Calculations on a (010)-oriented surface of Au2SnTeS2 (space group #44) with r2SCAN+rVV10 yield a VBM depth below vacuum of 5.49 eV.
Calculations on a (20-1)-oriented surface of YMg5Pd6 (space group #65) with DFT-r2SCAN yield a specific surface energy of 1.11 J/m2.
With DFT-r2SCAN, we obtain for a (10-12)-oriented surface of Zr2TiN (space group #194) a specific surface energy of 1.95 J/m2.
With DFT-HSE06, we obtain for Cd2Sb3Br (space group #15) a theoretical Eg (direct) of 1.73 eV and a theoretical energy gap including spin-orbit interaction of 1.35 eV.
With DFT-r2SCAN, we obtain for Hf6Nb30C36O (space group #115) (spin-restricted) a theoretical density of 8.58 g/cc, a cohesive energy of the solid of 7.64 eV per atom and a DOS at the Fermi level of 0.304 per eV per atom.
With r2SCAN+rVV10, we obtain for the (100) surface of Ag2CdSnSe2S2 (space group C2) a specific surface energy of 0.35 J/m2.
Calculations on Ag2CdSnTe4 (space group #82) (spin-restricted) with HSE06+D3 yield a theoretical Eg (direct) of 0.91 eV and a theoretical density of 6.17 g/cc.
With DFT-r2SCAN, we obtain for NiIrGe2 (space group #11) an average energy of a set of vacancies of 1.74 eV.
With r2SCAN+U, we obtain for a (010)-oriented surface of LiCdVO4 (space group #63) (remark: may be polar) a specific surface energy of 2.01 J/m2.
Calculations on Pd5PbP (space group #123) with DFT-r2SCAN yield a formation enthalpy of -0.44 eV per atom.
Calculations on NiGa2Se4 (space group #164) with DFT-r2SCAN yield a theoretical density of 5.24 g/cc, a formation energy with respect to competing phases of -17 meV atom⁻¹ and a cohesive energy of the solid of 3.54 eV per atom.
Calculations on PbTi2O6 (space group #12) with r2SCAN+rVV10 yield a magnetic moment per atom of 0.00 μB/atom.